{"formula": "low-density a-InGaZnO4 (ρ = 5.24 g/cm³)", "case": "O atom (bonded to 2 Ga and 1 Zn at 1.82 to 2.00 Å), quenched structure 6, no defects", "xc": "LAK on r2SCAN geometries", "remark": "such values missed their lab check; a learned potential made the glass; the sign means little, as η is near 1", "¹⁷O quadrupolar coupling constant C_Q [MHz]": 4.10}